DFT results

1. AgCaSb(210) surface (Pnma): the study of adsorption in HSE06+D4 (starting from r²SCAN's structures) adsorption energy of O by HSE06+D4 0.01 eV, adsorption energy of S by HSE06+D4 -0.94 eV, adsorption energy of O less that of S by HSE06+D4 0.956 eV